Computed values

Calculations on tetragonal AuCsI3 in I4/mmm, No. 139 (under biaxial strain of +2.4% in the (100) plane) with MACE-MPA-0+D3(BJ) (machine-learned potential) yield an elastic strain energy of 3.094 meV/atom and an average in-plane stress (tensile positive) of 0.474 GPa.

Calculations on Ga3PSb2 in Imm2, No. 44 (under biaxial strain of -2.4% in the (010) plane) with r2SCAN meta-GGA yield an elastic strain energy of 13.39 meV/atom and an average in-plane stress (tensile positive) of -3.494 GPa.

With MACE-MPA-0 (machine-learned potential), we obtain for the indium aluminum antimonide InAlSb2 in P-4m2, No. 115 (under biaxial strain of -0.75% in the (001) plane) an elastic strain energy of 0.637 meV/atom and an average in-plane stress (tensile positive) of -0.417 GPa.

Calculations on Pt2NCl in P-4m2 (-0.8% biaxial strain in the (001) plane) with PET-OMat-S (machine-learned potential) yield an elastic strain energy of 0.836 meV/atom and an average in-plane stress (tensile positive) of -1.074 GPa.

With r2SCAN+rVV10, we obtain for Mo4S3Te5 in Cm, No. 8 ([100] axis strained uniaxially by -1.5%) an elastic strain energy of 0.884 meV/atom and an axial stress under uniaxial loading (tensile positive) of -0.723 GPa.

Calculations on a 2D sheet of gallium telluride GaTe (+3% equibiaxial in-plane strain) with DFT (PBEsol) yield an elastic strain energy of 14.01 meV/atom and a mean in-plane 2D stress (positive = tensile) of 2.007 N/m.

With PET-OMat-S (machine-learned potential), we obtain for the tantalum iridium silicide TaIrSi2 in Pmn21, No. 31 ((001)-plane biaxial strain: +3%, cell clamped out of plane) an elastic strain energy of 34.73 meV/atom and an average in-plane stress (tensile positive) of 11.81 GPa.

Calculations on the hafnium titanium niobium nitride HfTiNbN3 in P-3m1, No. 164 ([0001] axis strained uniaxially by -1.5%) with PET-OMat-S (machine-learned potential) yield an elastic strain energy of 1.877 meV/atom and an axial stress under uniaxial loading (tensile positive) of -3.788 GPa.

With GFN1-xTB (tight binding), we obtain for Ga3Al3AsP5 in P1 (+4.5% shear strain between [100] and [001]) an elastic strain energy of 6.489 meV/atom and a shear stress of 2.143 GPa.

Calculations on γ-TeO2 ((001)-plane biaxial strain: +1.5%, cell clamped out of plane) with MACE-MPA-0 (machine-learned potential) yield an elastic strain energy of 1.371 meV/atom and an average in-plane stress (tensile positive) of 0.829 GPa.

Calculations on SiGe3C4 in P-43m, No. 215 (under biaxial strain of +3% in the (111) plane) with DFT-LDA yield an elastic strain energy of 31.44 meV/atom and an average in-plane stress (tensile positive) of 14.12 GPa.

Calculations on Ir2TlPb2 intermetallic in P-3m1, No. 164 ([0001] axis strained uniaxially by +1.2%) with PET-OMat-S (machine-learned potential) yield an elastic strain energy of 0.318 meV/atom and an axial stress under uniaxial loading (tensile positive) of 0.405 GPa.

With DFT (PBE), we obtain for the barium strontium titanium oxide BaSrTi2O6 in Fm-3m, No. 225 (under biaxial strain of +1.5% in the (001) plane) an elastic strain energy of 5.241 meV/atom and an average in-plane stress (tensile positive) of 4.579 GPa.

Calculations on the lithium beryllium phosphide LiBeP in P4/nmm, No. 129 (under biaxial strain of +0.5% in the (001) plane) with DFT (PBE) yield an elastic strain energy of 0.309 meV/atom and an average in-plane stress (tensile positive) of 0.842 GPa.

Calculations on the scandium copper indium oxide ScCu2InO4 in P2/m, No. 10 ([100] axis strained uniaxially by -1.5%) with SevenNet-0 (machine-learned potential) yield an elastic strain energy of 1.162 meV/atom and an axial stress under uniaxial loading (tensile positive) of -1.800 GPa.

Calculations on NaLiI6O16 in P-4 (+1.6% biaxial strain in the (100) plane, other dimensions held) with DFT (PBE) (remark: doubtful: the cell may not be fully relaxed) yield an elastic strain energy of 1.139 meV/atom and an average in-plane stress (tensile positive) of 0.614 GPa.